Simulation summary

r2SCAN predicts that Cu2MnGeTe2S2 [C2] (remark: without LO-TO splitting) has a highest phonon wavenumber at q = 0 (without LO–TO splitting) of 326 cm-1.